DFT results

Crystal; Space group; System; Functional; Remark; Result
ferroelectric LiNbO3; R3c, #161; Fe_{Nb}; HSE06; this charge state isn't settled; "shortest Fe–O separation, defect charge -2 1.93 Å; displacement of Fe from the lattice site in charge state -2 0.01 Å; shortest Fe–O separation, defect charge -3 2.01 Å; displacement of Fe from the lattice site in charge state -3 0.10 Å; shortest Fe–O separation, defect charge -5 1.99 Å; displacement of Fe from the lattice site in charge state -5 0.09 Å"
rhombohedral BaO3Ti; -; Fe_{Ti}; r²SCAN; -; "shortest Fe–O separation, defect charge -2 2.09 Å; displacement of Fe from the lattice site in charge state -2 0.12 Å"
B-Nb2O5; C2/c; Fe on Nb's site; r²SCAN; this charge state isn't settled; "shortest Fe–O separation, defect charge 0 1.69 Å; displacement of Fe from the lattice site in charge state 0 0.17 Å; shortest Fe–O separation, defect charge -3 1.93 Å; displacement of Fe from the lattice site in charge state -3 0.09 Å"